## 4H-SiC (space group P63mc), Al on Si's site next to interstitial O, in its lowest form at each charge
r2SCAN meta-GGA results
remark: not checked against measurements
relaxation volume (charge -1, Fermi level at the valence band top): 13.8 Å³
relaxation volume (charge -1, Fermi level at the conduction band bottom): 13.5 Å³
slope of the formation energy with tensile biaxial strain in the (001) plane (charge -1, Fermi level at the valence band top): -438 meV/%
slope of the formation energy with tensile strain under uniaxial stress along [100] (charge -1, Fermi level at the valence band top, minimum over orientations): -246 meV/%
slope of the formation energy with tensile strain under uniaxial stress along [100] (charge -1, Fermi level at the valence band top, maximum over orientations): -35 meV/%